Calculated properties

r²SCAN gives monoclinic La2O7Zr2 [C2/m] a mean distance between the zirconium site and the 4 closest atoms of 2.000 Å.